Computed values

Crystal  Case  Method  Result
gaseous BrF2  name: bromine difluoride  ωB97X-D3(BJ)  q_Hirshfeld(Br) 0.40 e; Hirshfeld atomic charge of each F -0.20 e; spin population (Hirshfeld) of the bromine atom 0.60; per-atom F Hirshfeld spin population 0.20
gaseous tBuBr⁻  doublet, in loosely held pieces, anion of: tert-butyl bromide  ωB97X-D3(BJ)  q_Hirshfeld(Br) -0.82 e; spin population (Hirshfeld) of the bromine atom 0.01
gaseous HBr  name: hydrogen bromide  ωB97X-D3(BJ)  q_Hirshfeld(Br) -0.11 e; q_Hirshfeld(H) 0.11 e
gaseous BrF3⁻  doublet, anion of: bromine trifluoride  ωB97X-D3(BJ)  q_Hirshfeld(Br) 0.15 e; minimum Hirshfeld charge on a single F atom -0.40 e; most positive Hirshfeld charge on a single F atom -0.38 e; spin population (Hirshfeld) of the bromine atom 0.48; lowest Hirshfeld spin population on a single F atom 0.03; maximum Hirshfeld N_α − N_β on one F atom 0.45
gaseous BrF⁺  doublet, cation of: bromine monofluoride  ωB97X-D3(BJ)  q_Hirshfeld(Br) 0.91 e; q_Hirshfeld(F) 0.09 e; spin population (Hirshfeld) of the bromine atom 0.83; spin population (Hirshfeld) of the fluorine atom 0.17